## 5-layer stack of WSe2 in AbA BcB CaC BcB CbC stacking, sites lettered from the bottom, anions in capitals
r2SCAN+rVV10 results
remark: not checked against measurements
areal binding energy per interlayer interface: 22.05 meV/Å^2
potential step ΔV (upper minus lower vacuum): -48.0 mV
2D polarization Pz (+z upward, normal to the layers): -0.425 pC/m

## a 5-layer stack of WS2 in AbA CaC AbA BcB CaC stacking, sites lettered from the bottom, anions in capitals
LDA results
remark: not checked against measurements; the LDA lacks long-range dispersion
areal binding energy per interlayer interface: 12.09 meV/Å^2